Computed values

Formula, Symmetry, Theory, Birefringence, Refractive index, experimental value
Ca5Ga6O14, "Cmc21, orthorhombic", "r2SCAN, of the electrons alone, at long wavelengths", 0.005, 1.797, -
cubic barium tin oxide, -, "r2SCAN, of the electrons alone, at long wavelengths", 0.000, 2.085, "refractive index = 2.07 (single crystal, at 800 nm, melt-grown, ellipsometry)"
ZrSi2O6, "C2/c, monoclinic", "r2SCAN, of the electrons alone, at long wavelengths", 0.058, 1.729, -
Ba2Ta2O7, "Cmcm, orthorhombic", "r2SCAN, of the electrons alone, at long wavelengths", 0.117, 2.078, -
Y3ScO6, R-3, "r2SCAN, of the electrons alone, at long wavelengths", 0.020, 1.964, -
La3GaO6, "Cmc21, orthorhombic", "r2SCAN, of the electrons alone, at long wavelengths", 0.024, 2.007, -
terbium calcium oxyborate (Ca4TbO(BO3)3), "Cm, monoclinic", "r2SCAN, of the electrons alone, at long wavelengths", 0.036, 1.741, -
NiGe(BO3)2, "R-3, rhombohedral", "HSE06, on the structure from r2SCAN+U, of the electrons alone, at long wavelengths", 0.101, 1.860, -